Simulation summary

Formula & Symmetry & System & Method & Remark & Result \\
\hline
As vacancy near the Al$_{2}$O$_{3}$/cation-terminated In$_{0.5}$Ga$_{0.5}$As(001) interface & - & depth 7.9 Å into In$_{0.5}$Ga$_{0.5}$As from interface 1 (top cation-terminated In$_{0.5}$Ga$_{0.5}$As(001)/Al$_{2}$O$_{3}$ interface), bonded to 2 Ga and 2 In & TASK & one site in one model; a metastable level in HSE06; the same calculation in HSE06 missed its lab check & transition level above valence band of In0.5Ga0.5As (+1/0) 0.62 eV \\
the third transition state in the aqueous cleavage of the Si-O bond of Si(CH2OH)(OH)2-OSiH3 (a cluster model of a low-k film or a silane's monolayer) by H3PO4 & - & 3 further explicit waters, etchant at 1 mol/L, associative path; at this point: Si-O breaks & ωB97M-V/SMD//B3LYP-D4 & - & Si-O Wiberg bond order (bond to the leaving group) 0.19; intrinsic atomic orbital charge on the central Si 1.77 e; intrinsic atomic orbital charge on the leaving O -0.87 e \\
O diffusion in bulk Cu & - & - & RPBE+D4 & the same calculation in r2SCAN missed its lab check & energy of the substitutional O above the most stable state of O there 0.24 eV; energy of the interstitial O above the most stable state of O there 0.00 eV \\
MoSi$_{2}$ & - & step running along the [1$\bar{1}$0] direction on the (110) facet, (3 3 $\bar{2}$) vicinal of the C11b structure (terraces 11.7 Å), one-layer unreconstructed step edge, terminated as favoured by PBEsol at midpoint chemical potentials, lowest-CN atom Si with 5 neighbours, 1 Si in excess per period compared with bulk and terraces & RPBE on rescaled PBEsol geometries & such dipoles came out smaller than the few measured ones & step dipole moment per period (positive if it lowers the work function) -0.186 D \\
bare Rh(111) & - & band of the Ti-Cl stretch of Cl bonded to Ti (one mode per cell) at the reacting site after the step TiCl4 → TiCl3* + Cl*, 1.0 nm² cell & r2SCAN+rVV10 & the product may have lower forms & mean length of the stretching bonds 2.215 Å; Cartesian force constant between the bond's two atoms (along the bond) 12.4 eV/Å² \\
polar o-Hf$_{0.5}$Zr$_{0.5}$O$_{2}$ with 3.12% of the cations replaced by Sr and 1.56% of the O sites left vacant as compensation & - & (111) film, in-plane biaxial strain +3%, a single quasi-random Zr$_{16}$Hf$_{15}$SrO$_{63}$ configuration, best (lowest) unconstrained path found for reversing P in 32 f.u. & r2SCAN & not checked against measurements; the saddle is unconfirmed & switching barrier 9.0 meV per formula unit \\
amorphous InGaZnO4 & - & O atom (bonded to 2 In and 2 Zn; 3.68 Å from the defect) at an O vacancy with one H 3.5 Å away (charge -1; as H on metal; the missing O was bonded to 3 In and 1 Zn; the metals nearest to the vacant site are Zn at 1.5 Å, Zn at 1.7 Å, Zn at 1.8 Å, Zn at 2.4 Å and Zn at 3.2 Å) & r2SCAN & such values missed their lab check; a learned potential made the glass; metals trap two of the electrons, and in HSE06 such forms are almost never as stable as charge +1; includes a lasting rearrangement of the glass & quadrupole coupling C_Q of ¹⁷O 2.72 MHz; field-gradient asymmetry η 0.83 \\
gas-phase dissociative electron attachment e⁻ + Si(iBu)Cl3 → SiCl3 + iBu⁻ & - & - & CCSD(T)//ωB97X-D3(BJ) & not checked against measurements & thermochemical threshold energy at 0 K 3.84 eV \\
the reaction HCOOH* → HCOO* + H* on Ir(100) & - & - & rev-vdW-DF2 & - & O-H distance in the transition state (breaking bond) 1.85 Å; magnitude of the transition state's imaginary frequency (rigid slab) 92 cm-1; net Bader charge on the adsorbate in the transition state -0.42 e; zero-point correction to the forward barrier -0.14 eV \\
a bilayer of boron phosphide on WSSe (S-W-Se from the bottom) in AbA Bc stacking & - & sites lettered from the bottom, anions in capitals, strained to a common lattice & rev-vdW-DF2 with spin-orbit coupling & not checked against measurements & valence band maximum relative to the vacuum above (at K) -5.077 eV; share of the valence band maximum on layer 1 from the bottom 92 %; share of the valence band maximum on layer 2 from the bottom 8 %; conduction band minimum relative to the vacuum above (at K) -4.453 eV; share of the conduction band minimum on layer 1 from the bottom 11 %; share of the conduction band minimum on layer 2 from the bottom 89 % \\
bare GaAs(110) & - & band of the antisymmetric N-C stretch of CH3 bonded to N (one mode per cell) at the reacting site after the step SiMe3(NMe2) → SiMe3* + NMe2*, cell area 1.4 nm² & rev-vdW-DF2 & the product may have lower forms & harmonic wavenumber 1170 cm-1 \\
Na on Ti's site in amorphous Ru50Ti50 & - & mean over sites & PBEsol on r2SCAN geometries & not checked against measurements; a learned potential made the glass; some hops don't start from their lowest state; only 1 site gave a value; sites were chosen for an easy hop of the host's atom & binding energy to a neighbouring Ti vacancy (positive if they attract) 0.02 eV \\
a Ga vacancy with added 2 H near the interface of SiO2 on the polar faces of GaN & - & 3.3 Å into the GaN from interface 1, the Ga face, (0001), of GaN against SiO2 & r2SCAN & one site in one model; the defect moves or rebonds away from this site; not checked against measurements & binding energy (positive if bound) relative to 2 separate atoms of interstitial H 4.8 Å into the GaN (Fermi level at the VBM of GaN) 4.01 eV \\
Σ37 (610)[001] symmetric tilt grain boundary in fcc Au & - & - & PBEsol + SOC + Landauer transport & the same calculation in r2SCAN missed its lab check; a lower structure may exist & specific resistance 0.224 fΩ m²; mean electron reflection probability 16.4 %; Landauer conductance per area 0.7324 ×10¹⁵ S/m² \\
tetragonal SrTiO$_{3}$ & I4/mcm, No. 140 & chromium replacing titanium, μ$_{tot}$(q = 0) = 2 μB, μ$_{tot}$(q = -1) = 3 μB & HSE06 & the carrier changes its orbital on the way; depends on the cell's size; may include a distortion of the host itself; such barriers missed their lab check, and real ones can be far lower & classical capture barrier from the configuration-coordinate curves (electron capture at charge 0) 0.15 eV; Marcus capture barrier (electron capture at charge 0) 0.20 eV; Marcus capture barrier (hole capture at charge -1) 0.01 eV \\
inward diffusion of N at the Si-terminated NiSi2(111) surface & - & the most weakly bound atom of an adsorbed layer of 5.9 N atoms/nm² (3 per cell), with the others left on the surface, from its most stable site up to 2.58 Å deep to that 2.58 to 5.16 Å deep & BEEF-vdW on rescaled rev-vdW-DF2 geometries & not checked against measurements; the layer reconstructs the surface, and other reconstructions may be lower; a whole plane shifted sideways, so it may depend on the slab's size & overall barrier (without zero-point energy) 1.63 eV \\
amorphous mixed oxide of indium, gallium and zinc in the atomic proportions 4:1:1 & - & O atom (bonded to 3 In and 1 Zn; 2.87 Å from the defect) at an O vacancy holding one H (charge -1; as H on metal; the missing O was bonded to 2 In, 1 Ga and 1 Zn; nearest metals Zn at 2.0 Å, In at 2.2 Å, In at 2.3 Å, Ga at 2.5 Å and Ga at 3.3 Å) & LAK on r2SCAN geometries & such values missed their lab check; a learned potential made the glass; it may ionize in a larger cell; metals trap two of the electrons, and in HSE06 such forms are almost never as stable as charge +1 & quadrupole coupling C_Q of ¹⁷O 3.57 MHz \\
H-terminated Ge(001)-(2×1) & - & reaction Si3H8(g) + H* → Si2H5* + SiH4(g) (exchange with a surface group; the molecule's Si atom gives one of its own H atoms to the leaving group, and takes the surface's) at a surface Ge atom, 2.56 nm² surface cell & r2SCAN+rVV10 & - & length of the new Si-Ge bond in the product 2.39 Å; length of the new Si-H bond in the product 1.49 Å \\
I-covered InP(110) at a coverage of 8.2 I atoms/nm², starting from the clean surface & - & reaction I(g) → I(surface), 1.47 nm² surface cell & rev-vdW-DF2//r2SCAN+rVV10 & r2SCAN+rVV10 missed its lab check on metals; a rebuilt layer, which a real surface needn't reach & mean reaction energy (from zero up to this coverage) -2.22 eV \\
β-Si$_{3}$N$_{4}$(0001) functionalized with NH$_{2}$ at 6.0/nm² and NH at 6.0/nm² & - & band of the antisymmetric Si-N stretch of NH bonded to two Si (one mode per cell) at the reacting site after the step N-H* + Hf(NMe2)4 → N-Hf(NMe2)3* + HNMe2, cell area 1.5 nm² & PBEsol & not checked against measurements; the product may have lower forms; rough, from few k-points & infrared intensity (per cell, summed over both in-plane directions) 180 km/mol \\
periclase (MgO) & - & fluorine–titanium complex ($\mathrm{F_{O}}$–$\mathrm{Ti_{Mg}}$), charge 0, spin 3/2, about Cs symmetry, nucleus: O with 6 Mg at 2.10 to 2.13 Å, 3.58 Å from the atom with the most spin, mean of 2 alike & DD-PBE0 on HSE06 geometries & - & isotropic ¹⁷O hyperfine coupling a -3.75 MHz; axial ¹⁷O hyperfine coupling b (A∥ = a + 2b) -0.47 MHz; quadrupole coupling eQVzz/h of ¹⁷O 0.40 MHz; net spin on the atom (in its Voronoi cell) 0.009 electrons \\
clean Si(001)-(2×1) & - & neutral Te atom on Si's site, 2.36 nm² surface cell & HSE06-D3(BJ)//r2SCAN+rVV10 & r2SCAN+rVV10 missed its lab check; a structure isn't fully relaxed; its electronic state is in doubt; may include the trapping of the dopant's carrier & segregation energy from the ninth atomic layer to the second atomic layer (negative if favourable) -1.55 eV; segregation energy from the ninth atomic layer to the third atomic layer (between the dimer rows) (negative if favourable) -0.77 eV; segregation energy from the ninth atomic layer to the fourth atomic layer (between the dimer rows) (negative if favourable) -0.73 eV; segregation energy from the ninth atomic layer to the sixth atomic layer (negative if favourable) -0.40 eV \\
reaction TiBr* + H* → Ti* + HBr* on Si/Ti-terminated C54-TiSi2(131) (axes a < b < c) & - & - & RPBE//rev-vdW-DF2 & this method puts whole depositions too far uphill & reaction energy (each species adsorbed separately) 2.20 eV \\
amorphous In-Zn oxide (In:Zn = 1:2) & - & Zn atom (bonded to 3 O and 1 H; to 4 O without the defect; 1.71 Å from the defect) at interstitial H (charge -1; as H on metal; nearest metals Zn at 1.6 Å, Zn at 1.7 Å, In at 2.8 Å, Zn at 2.8 Å and Zn at 3.3 Å) & LAK on r2SCAN geometries & such values missed their lab check; a learned potential made the glass; usually not the lowest form at this charge & quadrupole coupling C_Q of ⁶⁷Zn 23.1 MHz \\